rhombohedral ReMgF6 (space group R-3)
functional: r²SCAN
remark: the magnetic order is undecided
net moment: 0.4 μB per atom

rhombohedral Al4As2Se3 (space group R-3m)
functional: r2SCAN+rVV10
net moment: 0.0 μB per atom

KBa2Mn2As3 (space group Cmcm)
functional: r²SCAN
net moment: 0.0 μB per atom

cubic MnTi12Sc3C16 (space group Im-3m)
functional: r²SCAN
net moment: 0.1 μB per atom

tetragonal Ga8Fe4Y (space group I4/mmm)
functional: r²SCAN
remark: the magnetic order is undecided
net moment: 0.0 μB per atom

NaCoTaO4 (space group Pc)
functional: r2SCAN+U
remark: the magnetic order is undecided
net moment: 0.1 μB per atom

orthorhombic Ta2AlCaO6 (space group Pmmm)
functional: r2SCANh
net moment: 0.0 μB per atom

triclinic BPTeSe3 (space group P-1)
functional: r2SCAN+rVV10
net moment: 0.0 μB per atom

tetragonal BeHg3S4 (space group P42/mcm)
functional: r2SCAN+rVV10
net moment: 0.0 μB per atom

monoclinic VIrO3 (space group Pm)
functional: r2SCAN+U
remark: the magnetic order is undecided
net moment: 0.2 μB per atom

Cu3ZnFe8O16 (space group P1)
functional: r2SCAN+U
net moment: 0.8 μB per atom

monoclinic InCuXeBr4 (space group C2/c)
functional: r2SCAN+rVV10
net moment: 0.0 μB per atom

orthorhombic Be2VMg (space group Pmm2)
functional: r²SCAN
remark: the magnetic order is undecided
net moment: 0.0 μB per atom

triclinic Mo2ScN3 (space group P-1)
functional: r²SCAN
net moment: 0.0 μB per atom

orthorhombic MoBiO4 (space group Pnna)
functional: r2SCAN+rVV10
remark: the magnetic order is undecided
net moment: 0.1 μB per atom

tetragonal Fe20V3Ta5Lu2 (space group I-4m2)
functional: r²SCAN
net moment: 1.2 μB per atom

Cr2SnSe5 (space group Cmc21)
functional: r2SCAN+rVV10
net moment: 0.0 μB per atom

V2Fe4BeSi (space group P4/mmm)
functional: GGA-PBEsol
net moment: 0.0 μB per atom

cubic AlRuNaH6 (space group F-43m)
functional: r²SCAN
net moment: 0.0 μB per atom

tetragonal ZrO2
functional: HSE
net moment: 0.0 μB per atom

tetragonal Pt5Fe2Hf (space group I4/mmm)
functional: r²SCAN
net moment: 1.0 μB per atom

orthorhombic Ga3Cu8Ti5 (space group Pmmm)
functional: r²SCAN
remark: the magnetic order is undecided
net moment: 0.1 μB per atom

rhombohedral InFeO3 (space group R3m)
functional: r2SCAN+U
net moment: 0.0 μB per atom

tetragonal Sn4FeNb (space group P4/nbm)
functional: r²SCAN
net moment: 0.0 μB per atom

VMoCoAgZnSi (space group P1)
functional: r²SCAN
remark: the magnetic order is undecided
net moment: 0.0 μB per atom

Zn3CoTe4 (space group P-4m2)
functional: r2SCAN+rVV10
net moment: 0.0 μB per atom

InTe2 (space group Cmce)
functional: r2SCAN+rVV10
net moment: 0.0 μB per atom

Cu5FeRh6O13 (space group P3m1)
functional: r2SCAN+U
remark: the magnetic order is undecided
net moment: 0.0 μB per atom

Sb2SiSe5 (space group P-1)
functional: HSE06+D3
net moment: 0.0 μB per atom

Li3Co4Ni3Ga8 (space group Cmmm)
functional: r²SCAN
remark: the magnetic order is undecided
net moment: 0.0 μB per atom

Ru3Bi5 (space group P-3)
functional: r2SCAN+rVV10
net moment: 0.0 μB per atom

triclinic ScTeI7 (space group P-1)
functional: r2SCAN+rVV10
net moment: 0.0 μB per atom